DFT results

formula & space group & theory & result \\
\hline
CaCo4P2 & P42/mnm & r²SCAN & average QTAIM charge of Ca 1.33 e; average QTAIM charge of Co 0.10 e; average QTAIM charge of P -0.86 e \\
Sr₂Mg₄Sn₃Bi & No. 115 & r²SCAN & average QTAIM charge of Sr 1.41 e; average QTAIM charge of Mg 1.46 e; average QTAIM charge of Sn -2.40 e; average QTAIM charge of Bi -1.46 e \\
SrCa₂Se₃ & No. 164 & r²SCAN+rVV10 & average QTAIM charge of Sr 1.49 e; average QTAIM charge of Ca 1.51 e; average QTAIM charge of Se -1.50 e \\
AgMoO₃F & No. 11 & r²SCAN & average QTAIM charge of Ag 0.85 e; average QTAIM charge of Mo 2.80 e; average QTAIM charge of O -0.97 e; average QTAIM charge of F -0.73 e \\